Computed values

Mg5 Se2 Te3 (space group I-4m2) (+1.6% uniaxial strain parallel to [001]) was studied in r2SCAN, where its lattice parameter a equals 4.416 Å, its c lattice constant equals 31.47 Å, its mass density equals 3.584 g/cc, its mean nearest-neighbor separation equals 2.696 Å, its minimum first-shell distance around Se equals 2.609 Å and its longest Se–neighbour distance in the first coordination sphere equals 2.616 Å.

Ga4 S1 Se3 (space group P6₃mc) (biaxially strained by -2.4% in the (0001) plane) was studied in r²SCAN+D3(BJ), where its lattice parameter a equals 3.623 Å, its c lattice constant equals 32.32 Å, its mass density equals 4.952 g/cc, its mean nearest-neighbor separation equals 2.399 Å, its minimum first-shell distance around Ga equals 2.340 Å and its longest Ga–neighbour distance in the first coordination sphere equals 2.430 Å.

the Nb-Ni compound NbNi₂ (space group Immm) (biaxially strained by +2.4% in the (001) plane) was studied in r2SCAN, where its lattice parameter a equals 2.872 Å, its lattice parameter b equals 3.572 Å, its c lattice constant equals 7.735 Å, its mass density equals 8.803 g/cc, its mean nearest-neighbor separation equals 2.555 Å and its minimum first-shell distance around Ni equals 2.555 Å.

Within r²SCAN+rVV10, r-boron nitride (biaxially strained by -1.5% in the (0001) plane) is found to have a lattice parameter a of 2.465 Å, a c lattice constant of 9.669 Å, a mass density of 2.431 g/cc, a mean nearest-neighbor separation of 1.423 Å, a minimum first-shell distance around B of 1.423 Å and a longest B–neighbour distance in the first coordination sphere of 1.423 Å. In the lab, unstrained BN (r-BN, R3m) shows a density of 2.29 g/cm³. In the lab, unstrained BN (rhombohedral, R3m) shows a = 2.507, c = 10 Å.